According to rev-vdW-DF2, the reaction MoO2(acac)2* → MoO2(CH3C(O)CHC(CH2)O)(acac)* + H* on Mo(321) precovered with 5.4 Si per nm² (1.67 nm² cell, acac: acetylacetonate) (remark: this method missed its lab check on clean surfaces' barriers; the clean surface was searched harder than the layer; it binds differently on the clean surface) has a transition-state energy relative to that on the clean surface, both referenced to the gas phase of 3.23 eV.
According to r2SCAN+rVV10, the reaction AsH3(g) → AsH2* + H* (dissociative adsorption; AsH2 goes to the In atom and H to the P atom) at two top atoms that face each other across a trough (bare In and bare P) on clean InP(110) (1.47 nm² cell) has a ZPE contribution to Ea (from the adsorbed state) of -0.10 eV, a ZPE correction to the TS energy (relative to separated reactants) of -0.05 eV, a ΔZPE of adsorption prior to reaction of 0.05 eV and a zero-point correction to the reaction energy from the separated reactants to the product of 0.04 eV.
According to r2SCAN+rVV10, the ligand transfer F* + Al(CH3)3 → CH3* + AlF(CH3)2, which hands CH3 to a top Al atom (originally bonded to 5 F; already with 2 CH3 in place of as many F) on surface site with coordination number 5 on α-AlF3(01-12) (1.92 nm² slab cell) (remark: the reference surface relaxed to a lower form; the saddle covers only part of the step) has a net Bader charge on the reacting F atom at the saddle point of -0.91 e and a net Bader charge on the reacting C atom at the saddle point of -0.84 e.
At the DFT (PBEsol) level, O impurity at the fcc Ir Σ9 (114)[1-10] symmetric tilt GB (0.8 solutes per nm² of boundary) (remark: the same calculation in r2SCAN missed its lab check; a lower structure may exist) shows a most negative segregation energy among the sites, from the most stable site in bulk Ir (negative = attractive) of -1.55 eV.
According to r2SCAN on r2SCAN+rVV10 geometries, a surface O atom (bonded to Si, and to Al of the adsorbate; accepting an H bond from N; 0.4 Å below the adsorbate-free surface's top heavy atom) beside intact adsorbed AlCl3 on amorphous Si2N2O terminated with 1.7 NH2, 3.4 OH and 3.4 NH per nm² (coverage = 0.85/nm2) (remark: one small patch, and a learned potential made the glass; the surface is metastable, as it has a lower form; a bond of the surface opens) has a ground-state Bader charge of O of -1.62 e and a QTAIM charge of O in the presence of the core hole, including the hole's charge of -0.91 e.
At the optB88-vdW//rev-vdW-DF2 level, the SiCl4/MoSi2(112) adsorption system (tetragonal phase, Si-terminated, 16.9 Si/nm² preadsorbed) (slab cell with a surface area of 1.24 nm²) (remark: the same calculation in rev-vdW-DF2 missed its lab check on clean surfaces; the surface itself rearranges; the layer rearranges into a lower form than its reference; the layer has a lower arrangement that the search missed) shows a surface binding energy of the adsorbate, Eb (negative if bound) of -0.58 eV and a ΔE_ads relative to the clean surface (positive = weaker adsorption) of -0.07 eV.
At the r2SCAN+rVV10 level, a surface O atom (bonded to H and Zn; accepting an H bond from O; 0.6 Å above the adsorbate-free surface's top heavy atom) beside reacted B2H6 (rearranged) on hydroxylated wurtzite ZnO(0001) (5.6 bridging OH/nm²) (coverage = 0.92/nm2) (remark: the slab has an unscreened polarization field; other products may be lower) shows a d_O-H of 0.96 Å, a d_O-Zn of 1.94 Å and a length of the hydrogen bond accepted from oxygen, measured between H and the acceptor of 1.42 Å.
At the r2SCAN meta-GGA level, carbon at the coincidence-lattice interface between the (111) face of Rh and the (001) face of TiN (1 solute per 1.00 nm², 16:11 surface unit cell match, twist angle 4.3°, TiN strain 2.4% and -0.8%) (remark: not checked against measurements; an idealized interface, with no sites tried inside the TiN) shows a segregation energy at the most stable site, relative to an interstitial site in bulk Rh (negative = favorable segregation) of -0.66 eV.
At the r2SCAN meta-GGA level, a self-supporting film (orientation (0001), thickness 0.39 nm) of Al3Ir in P63/mmc, no. 194 (3-atomic-layer slab with two Al-terminated surfaces, each cleaved 1.32 Å above the underlying mixed Al–Ir layer) (remark: not checked against measurements; magnetic here, unlike the bulk, perhaps spuriously) shows an excess energy with respect to bulk at 0 K of 0.856 eV atom⁻¹ and an excess energy per unit nominal surface area at 0 K of 1.74 J/m².
According to r2SCAN+rVV10//rev-vdW-DF2, CH3CO adsorbed on Rh(100) (remark: the same calculation in rev-vdW-DF2 missed its lab check) has a ΔEf (vs. CH4(g), H2O(g), H2(g)) of 1.09 eV.
At the r2SCAN+rVV10 level, zinc blende ZnO with Na on 8.33% of the cation sites and compensating vacancies on 4.17% of the O sites (stress-free, one quasi-random Zn44Na4O46 cell) (remark: not checked against measurements) shows an energy relative to the wurtzite phase of 19.0 meV per formula unit.
At the harmonic transition-state theory on RPBE//rev-vdW-DF2 level, the reaction HfCp2Cl2* + SiH3* → HfCp2Cl* + SiH3Cl* on Si-terminated HfSi(210) (axes b < c < a) (remark: only an estimate, as no saddle converged) shows a log10(kf/s⁻¹) at 200 °C, per site at unit coverages of -4.5, a log10(kf/s⁻¹) at 300 °C, per site at unit coverages of -1.7, a log10(kf/s⁻¹) at 400 °C, per site at unit coverages of 0.4 and a log10 of the reverse rate constant in s⁻¹ at 300 °C, per site at unit coverages of 5.8.
At the RPBE//rev-vdW-DF2 level, TiF4* on Al-terminated Al3Ti(110) precovered by CH3* at 7.1 nm⁻² (slab cell with a surface area of 1.4 nm²) (remark: the same calculation in rev-vdW-DF2 missed its lab check on clean surfaces; the surface itself rearranges; the layer rearranges into a lower form than its reference; an adsorbed state may be short-lived; the layer has a lower arrangement that the search missed; the search may have missed a lower arrangement of the layer; the layer is metastable) shows a surface binding energy of the adsorbate, Eb (negative if bound) of 0.28 eV and a ΔE_ads relative to the clean surface (positive = weaker adsorption) of 1.52 eV.
At the DD-PBE0 on HSE06 geometries level, a Sr–S defect pair (Sr(Hf)–S(O)) in baddeleyite-type hafnium oxide (charge -1, spin 1/2, on the O site with 3 Hf at a mean 2.08 Å, about C1 symmetry, nucleus: O with 3 Hf at 2.06 to 2.25 Å and 1 S at 2.33 Å, 2.33 Å from the atom with the most spin) (remark: this charge is never the stable one) shows a ¹⁷O hyperfine coupling (Axx + Ayy + Azz)/3 of -56.3 MHz, an A_dip(¹⁷O) (A∥ = A_iso + 2A_dip) of -47.2 MHz, a ¹⁷O CQ of -3.07 MHz and a Voronoi spin population of the atom of 0.280 electrons.
According to harmonic transition-state theory on RPBE//rev-vdW-DF2, the reaction SiH3Cl* → SiH3* + Cl* on Si-terminated PtSi(011) (axes b < a < c) precovered with 3.8 CH2CHCH2 per nm² (slab cell with a surface area of 1.58 nm²) (remark: the barrier may be too high, as the path starts above the reactants' lowest state; the reactant is unbound in this method, so this means little) has a base-10 logarithm of the forward reaction rate constant in s⁻¹ at 200 °C of -4.2, a base-10 logarithm of the forward reaction rate constant in s⁻¹ at 300 °C of -1.5 and a base-10 logarithm of the forward reaction rate constant in s⁻¹ at 400 °C of 0.4.
At the r2SCAN+rVV10 level, a surface O atom (bonded to H and Ta, and to Ti of the adsorbate; donating an H bond to O; 1.1 Å below the adsorbate-free surface's top heavy atom) beside the adsorbed product of the step O-Ti(OiPr)3* + H2O → O-Ti(OH)(OiPr)2* + iPrOH (earlier: Ti(OiPr)4 binds at O-H and loses OiPr as iPrOH) on amorphous Ta2O5 with 4.7 OH per nm² (coverage 0.79 per nm²) (remark: one small patch, and a learned potential made the glass; the surface is metastable, as it has a lower form; the product may have lower forms) shows a d_O-H of 0.98 Å, a d_O-Ta of 2.07 Å, an oxygen–titanium bond distance to the adsorbate of 2.10 Å and a H···O hydrogen-bond length (as donor) of 2.10 Å.
At the RPBE ΔSCF on r2SCAN+rVV10 geometries level, an N atom (in C6H18HfN3; bonded to 2 C and Hf; one of 2 alike) of the adsorbed product of the step Hf(NMe2)4 → Hf(NMe2)3* + NMe2* on uncovered (111) face of platinum (coverage = 0.94/nm2) (remark: its lab check passed, but had no case like this; the program warned about the relaxation's electronic state; the product may have lower forms) shows a binding energy of the N 1s photoemission line (zero at the Fermi level, calibrated using one measured line) of 397.56 eV.
According to PBEsol ΔSCF on r2SCAN geometries, Mg on Si's site next to interstitial O in 4H-SiC in P63mc (4H polytype, charge -2, on the Si site with 4 C at 1.88 to 1.89 Å and the C site with 4 Si at 1.88 to 1.90 Å, atom: O with 1 C at 1.42 Å, 1 Si at 1.60 Å and 1 Mg at 1.89 Å, part of the defect) (remark: such values missed their lab check; less sure, as charge may have moved towards the hole) has an O 1s core-level shift with respect to O_C in the +2 charge state of -3.04 eV.
At the HSE06 hybrid DFT level, Sn on Ge's site next to a vacancy of Si in zinc-blende SiGe in F-43m (an ordered alloy, charge -1, spin 1/2, about Cs symmetry, nucleus: Si with 3 Ge at 2.39 to 2.45 Å and 1 Sn at 2.73 Å, 4.29 Å from the atom with the most spin, mean of 2 alike) (remark: sensitive to the k-mesh; the isotropic part lacks core polarization) shows a ²⁹Si isotropic hyperfine coupling constant of -75.1 MHz and an axial spin-dipolar term b of the ²⁹Si A-tensor (A∥ = a_iso + 2b) of -10.4 MHz.
At the DFT (PBEsol) level, the band of the symmetric La-O stretch of OH bonded to Hf and two La (mixed with the skeletal bend at Hf bonded to three Cl and three O; one mode per cell) at the reacting site before the step O-HfCl3* + H2O → O-HfCl2(OH)* + HCl (earlier: HfCl4 binds at O-H and loses Cl as HCl) on hydroxyl-terminated hexagonal La2O3(0001) with a surface OH density of 10.0 nm⁻² (1.2 nm² per periodic cell) (remark: not checked against measurements; one of several forms of this termination; less sure, as it couples to atoms that were held; rough, from few k-points) shows an IR intensity per cell summed over both in-plane directions of 48 km/mol.
According to rev-vdW-DF2 on r2SCAN+rVV10 geometries, one Kr atom in MgSiO3 in non-crystalline form (at one cell's bottleneck, in a ring of 3 Mg, 2 Si and 5 O atoms, centred 1.49 Å from the nearest atom of the undisturbed glass, closest contact Kr to O 2.55 Å) (remark: not checked against measurements; a learned potential made the glass; bonds of the glass change; one of the path's saddles is unconfirmed, so the barrier may be too low; a lower path may be missing) has a bottleneck energy of the easiest permeation path through the glass, relative to the permeant in vacuum of 4.43 eV and a bottleneck energy of the easiest diffusion path through the glass, relative to the most stable site of 3.59 eV.
At the r2SCAN-D4//ωB97X-D3(BJ) level, the gas-phase dissociative ionization e⁻ + AsH2(NMe2) → AsH2 + NMe2⁺ (rearranged) + 2 e⁻ (remark: not checked against measurements) shows a thermodynamic energy threshold E_thr at 0 K of 8.01 eV.
According to HSE06 hybrid DFT, a substitutional Au impurity at the Ga site in IGZO (InGaZnO4) in P2/m, no. 10 (Ga/Zn order: rows, defect charge: -1, electron spin S: 1/2, approx. point group: Cs) has a total spin-up minus spin-down population of the Au atoms of 0.54 electrons, a total spin-up minus spin-down population of the Ga atoms of 0.00 electrons, a total spin-up minus spin-down population of the In atoms of 0.00 electrons, a total spin-up minus spin-down population of the O atoms of 0.46 electrons and a total spin-up minus spin-down population of the Zn atoms of 0.00 electrons.
According to rev-vdW-DF2, Mo(NH3)P(PF3) adsorbed on Mo/N-terminated β-Mo2N(001) (remark: this method missed its lab check; some starts fell apart, so it may be short-lived) has a formation energy referenced to solid Mo and gas-phase HF, PH3, NH3 and H2 of -5.07 eV.
According to r2SCAN+rVV10, the reaction O-H* + O-Zr(C5H5)(NMe2)2* → (O)2Zr(C5H5)(NMe2)* + HNMe2 (later ligand exchange; following O-H* + ZrCp(NMe2)3 → O-Zr(C5H5)(NMe2)2* + HNMe2; the grafted Zr is bonded to one O of the surface) on (OH + H)/Si(100)-(2×1) at one pair per dimer with all OH along the same edge of the row (A_cell = 1.18 nm²) (remark: its k-points omit Γ, so the gap may be too wide; may be largely strain) has a top of the slab's occupied states referenced to vacuum after the step once any gaseous product has left of -4.46 eV and a slab ε_LUMO referenced to the vacuum level (after the step, any evolved gas removed) of -2.93 eV.
According to RPBE, diffusion of the pair of substitutional Ta and a vacancy on Si sites along the coincidence interface of tetragonal MoSi2(110) with Ti-terminated TiN(111) (4:9 coincidence cell, rotation angle 0.1°, TiN strained by 0.9% and 0.6%) (remark: the same calculation in r2SCAN missed its lab check; an idealized interface; may be too low, as the bulk's cell is small) has a segregation energy referenced to the identical defect in bulk MoSi2 (negative values favor segregation) of -1.23 eV.
At the r2SCAN+rVV10 level, the reaction O-Sn(NMe2)3* + O → O-SnO(NMe2)2* + NMe2 (ligand's substitution by a radical; following O-H* + Sn(NMe2)4 → O-Sn(NMe2)3* + HNMe2; the grafted Sn is bonded to one O and one OH of the surface) on hydroxylated rutile SnO2(110) with 4.7 terminal OH and 4.7 bridging OH per nm² (in-plane supercell area 1.29 nm²) (remark: sensitive to the slab's thickness; the starting surface has a lower form) shows a ΔZPE of reaction (separated reactants → separated products) of -0.09 eV.
At the rev-vdW-DF2//r2SCAN+rVV10 level, the reaction Ga(C2H5)3(g) → Ga(C2H5)2* + C2H5* (dissociative adsorption; Ga(C2H5)2 goes to the Ge rest atom and C2H5 to the Ge adatom) at an adatom and the nearest rest atom (bare Ge and bare Ge) on clean adatom-covered Ge(111)-(2×2) surface (in-plane supercell area 1.66 nm²) (remark: r2SCAN+rVV10 missed its lab check on barriers) shows a forward reaction barrier from the adsorbed state of 0.45 eV, a transition state energy with respect to the isolated reactants of -0.58 eV, a backward reaction barrier of 0.80 eV and a maximum uphill energy along the reaction pathway, from any state to any later one of 0.45 eV.
According to ωB97X-D3(BJ), the gas-phase oxidative addition Ru(C6H6) + CH4 → RuH(C6H6)(CH3) has a distance in the product between the formerly bonded C and H atoms of 2.37 Å, a Mayer bond order (MBO) of the cleaved C–H bond in the product of 0.05, a length of the newly formed Ru–C bond in the product of 2.05 Å, a Mayer bond order (MBO) of the newly formed Ru–C bond in the product of 0.99, a length of the newly formed Ru–H bond in the product of 1.60 Å and a Mayer bond order (MBO) of the newly formed Ru–H bond in the product of 0.89.
According to transition-state theory with Eckart tunneling on PBE0-D3(BJ)//ωB97X-D3(BJ), the gas-phase abstraction Hf(N(CH3)2)3Cp + H → Hf(CH3NCH2)(N(CH3)2)2Cp + H2 (remark: not checked against measurements) has a log10 of the bimolecular rate constant in cm³/(molecule·s) at 100 °C (high-pressure limit) of -10.4, a log10 of the bimolecular rate constant in cm³/(molecule·s) at 200 °C (high-pressure limit) of -10.5, a log10 of the bimolecular rate constant in cm³/(molecule·s) at 300 °C (high-pressure limit) of -10.5 and a log10 of the bimolecular rate constant in cm³/(molecule·s) at 400 °C (high-pressure limit) of -10.4.
According to PBEsol + spin-orbit coupling + Landauer transport, the N-terminated rock-salt TaN(111) / CsCl-type NiAl(110) junction (listed from the bottom up, matched at 11:8 surface cells, strained by up to 1.8%, each crystal's close-packed rows turned from the last one's by 8°) (remark: the same calculation in r2SCAN missed its lab check on sharp joins of pure metals; an idealized interface; a form of nearly equal energy has another resistance; a layer is distorted or partly rebuilt) has a RA of 5.41 fΩ m² and a ballistic Landauer conductance per unit area of 0.1609 ×10¹⁵ S/m².
According to transition-state theory on PBEsol with r2SCAN+rVV10's prefactor, the isolated Zr adatom on Al(111) at an A step (square microfacet) (remark: the same calculation in r2SCAN+rVV10 missed its lab check on barriers; the adatom is metastable, as it's lower once it enters or rearranges the surface; only a scale, as the barrier is under 3 kT) has a single-path rate of terrace migration by hopping at 400 °C of 1.5e+11 s⁻¹.